formula  space group  theory  remark  energy of formation [eV per atom]
FeGa4In  I4/mcm  vdW-DF2  -  0.1
Sr2Ni2S5O  No. 38  LDA  doubtful: it includes the strain energy of another functional's geometry  -1.1
Hf4IrAu  P4/mmm  r²SCAN+D3(BJ)  doubtful: it includes the strain energy of another functional's geometry  -0.6
Co3Ni2Si5  No. 123  HSE06  doubtful: it includes the strain energy of another functional's geometry  -0.2
TiW4  No. 87  PET-MAD-S 1.6 (machine-learned potential)  -  -0.1
NiAl4  No. 139  MACE-MPA-0 (machine-learned potential)  -  -0.3
MgScIr2Ga2  No. 164  PET-OMat-S (machine-learned potential)  -  -0.6
Sm3YRh4  No. 229  PET-OMat-S (machine-learned potential)  -  -0.7